Calculated properties

Formula, Functional, Remark, Electronic reaction energy [eV], Reaction free energy with each gas at 1 bar (200 °C) [eV], Reaction free energy with each gas at 1 bar (300 °C) [eV], Reaction free energy with each gas at 1 bar (400 °C) [eV]
reaction WO2Cl2(g) + 3/8 (CH3)2NNH2(g) → W(s) + 3/4 CO2(g) + 3/8 N2(g) + 2 HCl(g) + 1/2 H2O(g), rev-vdW-DF2, "this method missed its lab check, putting depositions too far uphill", 1.63, 0.03, -0.25, -0.55